Calculated properties

DFT (PBEsol) run on rhombohedral Al2Cu3 (R-3m, No. 166) finished: DOS near E_F (about ±0.2 eV) = 0.293 states/eV per atom
PBE+D3(BJ) run on trigonal AuBiS2 (P3m1, No. 156) (remark: doubtful) finished: a-axis length = 4.189 angstrom, c = 6.909 angstrom
DFT (PBEsol) run on MoP2 (C2/m), +1% uniaxial strain along [010] finished: V/N = 14.4 Å³/atom
r2SCAN meta-GGA run on tetragonal LaYNi2Se6 (P4/mmm, No. 123) finished: DOS near E_F (about ±0.2 eV) = 0.553 states/eV per atom
DFT (PBEsol) run on Pb2HfTiO6 (Fm-3m) finished: a-axis length = 8.022 angstrom, crystallographic density D_x = 9.479 g/cm³, mean nearest-neighbour (NN) spacing = 2.141 angstrom
DFT (PBEsol) run on hexagonal ZnTe (P6_3mc, No. 186), biaxially strained by +1% in the (0001) plane finished: a-axis length = 4.334 angstrom, c = 20.92 angstrom, crystallographic density D_x = 5.649 g/cm³, mean nearest-neighbour (NN) spacing = 2.632 angstrom, d_min(Zn–first shell) = 2.627 angstrom, longest center-to-vertex distance in the Zn coordination polyhedron = 2.645 angstrom [measured: unstrained ZnTe (cubic, F-43m): density = 5.636 g/cm³ (single crystal, 298 K)]
B3LYP run on tetragonal ordered Ge0.25Si0.75 (P-4m2, No. 115), ε_biax = +3% in the (100) plane, all other strains zero finished: calculated minimum direct energy gap = 1.899 eV
r2SCAN meta-GGA run on B2 MgSc (Pm-3m, No. 221), ε_[110] = +2%, uniaxial finished: lowest optical-branch frequency at the BZ center (negative for an imaginary mode) = 260.7 cm-1